amorphous SiO2 with 4.1 OH per nm², reaction C2H6ClOSi* + H* → C2H7ClOSi at a full inhibitor layer of dichlorodimethylsilane (bound by SiMe2Cl2 + H* → SiC2H6Cl* + HCl; 2.8 per nm²), 1.45 nm² cell | rev-vdW-DF2//r2SCAN+rVV10 (remark: r2SCAN+rVV10 missed its lab check on layers' densities and losses; one patch of a glass that a learned potential made; the slab has a lower form) | activation energy (E_act) 1.75 eV | energy of reaction to the adsorbed products 1.70 eV | ΔEr (gaseous product desorbed) 2.23 eV | energy of desorption of the volatile product 0.53 eV
H-capped Si(110) surface, one H per top-layer Si atom, reaction Si-H* + MoO2Cl2 → Si-MoO2Cl* + HCl (ligand exchange on a hydrogen-ended surface), cell cross-section 1.25 nm² parallel to the surface | HSE06-D3(BJ)//r2SCAN+rVV10 with a ωB97M-V cluster correction (remark: not checked against measurements) | activation barrier relative to the adsorbed state 1.87 eV | ETS relative to separated reactants 1.43 eV | ΔE‡_rev (adsorbed products) 1.02 eV | ΔE‡_overall, largest rise from any state to a subsequent one, desorption step included 1.87 eV